Calculated properties

Within PET-OMAD-S+D3(BJ) (machine-learned potential), I substituting for Te (next to 3 W) in WMoSe2Te2 [Pmm2] (1 in 8) is found to have a substitutional energy of 0.27 eV.

Within vdW-DF2, Ge_O in 2H-BaNiO3 [P63/mmc, #194] (1 in 18) (remark: doubtful: it includes the strain energy of another functional's geometry) is found to have a substitutional energy of 3.25 eV.

Within r²SCAN, Mo substituting for Mn in Mn2Co4AlGe [R-3m] (1 in 8) is found to have a substitutional energy of 0.39 eV.

Hg_Au in Sr2AuGa4Ge3 [P-4m2, #115] (1 in 4) was studied in HSE, where its substitutional energy equals 0.62 eV.

Within WC, Mg_Bi in SrPd2Bi [R-3m, #166] (1 in 8) (remark: doubtful: it includes the strain energy of another functional's geometry) is found to have a substitutional energy of -0.03 eV.

Within HSE, S_O (site 3 of 5) in Lu2TiSiO7 [Cm, #8] (1 in 21) (remark: doubtful: it includes the strain energy of another functional's geometry) is found to have a substitutional energy of 3.84 eV.

N_O (site 1 of 2) in NaLa2TaO6 [R3, #146] (1 in 24) was studied in HSE, where its substitutional energy equals 5.55 eV.

Within mBEEF, Ca_Mg in Rb2MgMnF6 [Fm-3m, #225] (1 in 4) (remark: doubtful: it includes the strain energy of another functional's geometry) is found to have a substitutional energy of -0.78 eV.

Ga_Si (site 1 of 9) in SnGe6Si9 [Pm, #6] (1 in 18) was studied in DFT-LDA, where its substitutional energy equals 0.19 eV.

Within HSE, Ag_Pd in SrPdIn4 [P21/m, #11] (1 in 4) (remark: doubtful) is found to have a substitutional energy of 1.39 eV.

Cd_Sc in NiAs-type ScTe (1 in 24) was studied in PET-OMAD-S (machine-learned potential), where its substitutional energy equals 2.00 eV.

Within HSE, Co_Cu in NaCuZrS3 [Cmcm, #63] (1 in 6) is found to have a substitutional energy of -0.33 eV.

Within GGA-PBEsol, Sb_Ti in MgTiF6 [R-3, #148] (1 in 4) is found to have a substitutional energy of 6.86 eV.

Al substituting for Ga in Hf2Mn3Ga [P63/mmc] (1 in 6) was studied in HSE (remark: doubtful: it includes the strain energy of another functional's geometry), where its substitutional energy equals 0.09 eV.

Within r²SCAN, Li_Pd (11-fold site) in Pd2Ge [P31m, #157] (1 in 18) is found to have a substitutional energy of -0.35 eV.

Gd_U in Cs2UBr6 [Fm-3m, #225] (1 in 4) was studied in PET-OMat-S (machine-learned potential), where its substitutional energy equals -1.72 eV.

Within DFT-LDA, Cd_Mg in MgNi4P2 [P42/mnm, #136] (1 in 4) (remark: doubtful: it includes the strain energy of another functional's geometry) is found to have a substitutional energy of 1.77 eV.

Au_Pt in L11 PtCu (1 in 16) was studied in MACE-MPA-0 (machine-learned potential), where its substitutional energy equals 0.52 eV.

Within GGA-PBEsol, As_N (next to 2 Ga and 4 Sc) in Sc2InGaN4 [Pmmm, #47] (1 in 16) is found to have a substitutional energy of 4.20 eV.

Ca_Mg in layered hexagonal MgMoN2 (1 in 8) was studied in rev-vdW-DF2 (remark: doubtful: it includes the strain energy of another functional's geometry), where its substitutional energy equals -0.08 eV.

Cl_F (site 1 of 2) in Cd4OF6 [P42/nmc, #137] (1 in 24) was studied in HSE, where its substitutional energy equals 2.60 eV.

Within r²SCAN, Cs_Rb in RbHS [R3m, #160] (1 in 12) is found to have a substitutional energy of 0.00 eV.

Within mBEEF, Pb_Bi in Pd3AuBi2Sb6 [R-3, #148] (1 in 8) (remark: doubtful: it includes the strain energy of another functional's geometry) is found to have a substitutional energy of 0.12 eV.

Within PET-OMat-S (machine-learned potential), Br_Se in Hf5Se4 [I4/m, #87] (1 in 12) is found to have a substitutional energy of 1.45 eV.

Te_As (site 2 of 6) in In6GaAs6Sb [Cm, #8] (1 in 18) was studied in DFT-LDA (remark: doubtful: it includes the strain energy of another functional's geometry), where its substitutional energy equals 0.12 eV.

Within DFT-LDA, Ge substituting for Al in InAlSb2 [R3m] (1 in 7) (remark: doubtful: it includes the strain energy of another functional's geometry) is found to have a substitutional energy of 1.25 eV.

Re_Hf in rock-salt HfC (1 in 16) was studied in GGA-PBEsol, where its substitutional energy equals 3.12 eV.

Within PET-OMat-S (machine-learned potential), Ti_Y in YIrGa [Pnma, #62] (1 in 8) is found to have a substitutional energy of 1.10 eV.

Within HSE, Ru_Sn in stannite-type Cu2ZnSnS4 (1 in 4) (remark: doubtful: it includes the strain energy of another functional's geometry) is found to have a substitutional energy of 1.38 eV.

Within GGA-PBEsol, P substituting for As in Hf2Ni9As [P4/mmm] (1 in 4) is found to have a substitutional energy of -0.42 eV.

Pb substituting for In in ZnInAlTe4 [I-4] (1 in 8) was studied in HSE (remark: doubtful: it includes the strain energy of another functional's geometry), where its substitutional energy equals 1.23 eV.

Within GGA-PBEsol, N substituting for O (site 2 of 4) in Sc3AlO6 [Cmc21] (1 in 24) is found to have a substitutional energy of 5.38 eV.